First-principles data

At the DFT (PBEsol) level, rhombohedral Li4NiHg2Sn in No. 160 (uniaxial strain ε = +1.6% along [0001]) shows a volume of 16.2 Å³/atom. At the MACE-MPA-0 (machine-learned potential) level, 51R-silicon carbide (uniaxial strain ε = +1.5% along [0001]) shows an energy relative to the unstrained cell of 3.799 meV/atom and a uniaxial stress, positive in tension of 7.603 GPa. At the DFT (PBEsol) level, tetragonal NaAuSe in No. 129 (remark: without LO-TO splitting) shows a top optical phonon of 199 cm-1. At the DFT (PBE) level, cubic PbF2 (lead difluoride) in No. 225 (remark: doubtful) shows a lowest optical phonon at the zone centre (negative if imaginary) of 111.7 cm⁻¹. At the DFT (PBEsol) level, orthorhombic Fe2Pt2PdNi3 in No. 25 (uniaxial strain ∥ [001]: -4.5%, transverse dimensions constant) shows a net moment of 1.12 μB/atom. According to DFT (PBEsol), monoclinic BiGa2AlN4 in No. 6 (remark: doubtful: it includes the strain energy of another functional's geometry) has an energy of formation of -0.27 eV/atom. According to LAK, cubic perovskite strontium zirconium oxide has a mean electron mass of 0.53 m_e. According to MEAM (force field), MnCo3 in P4/mmm (-1% biaxial strain in the (001) plane) has a volume of 11.2 Å³/atom. According to DFT-LDA, tetragonal PbSnF2Br2 in No. 99 (using the PbSnF2Cl2 cell parameters) has a computed band gap of 1.79 eV. At the DFT (PBE) level, Pb6SeS5 in C2/m shows a lattice constant a of 7.401 Å, a lattice constant b of 12.82 Å, a lattice constant c of 7.402 Å, a density of 7.433 g/cm³, a mean distance to the nearest neighbour of 2.996 Å and a β of the conventional cell of 109.5 °. According to r2SCANh, cubic Au4AsF in No. 215 has a computed band gap of 1.12 eV. According to DFT-LDA, ZrReS2Te2 in P-6m2 (at 1.5 GPa) has a density of states within about 0.2 eV of the Fermi level of 0.945 states/eV per atom. At the DFT (PBEsol) level, WNi in P4/mmm (-2.4% biaxial strain in the (001) plane) shows a volume of 12.8 Å³/atom. At the MACE-MPA-0 (machine-learned potential) level, orthorhombic NbHf2MoC4 in No. 35 shows a shear modulus (Hill average) of 56.24 GPa and a Young's modulus (Hill average) of 158.0 GPa. At the HSE06@PBE level, a sheet of NbReS4 (+1.2% biaxial strain in its plane) shows a computed band gap of 1.66 eV. According to DFT (r2SCAN), rhombohedral In2Ga3SbAs4 in No. 160 has a density of 5.429 g/cm³, a mean distance to the nearest neighbour of 2.530 Å, a lattice constant a of 4.195 Å, a lattice constant c of 51.80 Å and a mean distance from the Sb site to its 4 nearest neighbours of 2.709 Å.